Calculated properties

| crystal | symmetry | system | method | result |
|---|---|---|---|---|
| orthorhombic Ba₂Ga₃Si | No. 69 | neutral Ga_Si center, 24-atom cell | r2SCAN | density of states within about 0.4 eV of the Fermi level 0.463 states/eV per atom |
| tetragonal LaPtAuAl₂ | No. 129 | - | r2SCAN | energy of formation -1.03 eV per atom |
| orthorhombic InCu₃O₂ | No. 72 | - | HSE06 | energy of formation -0.46 eV per atom |
| orthorhombic BaSrAu₂AsP | No. 20 | - | HSE06 | energy of formation -0.88 eV per atom |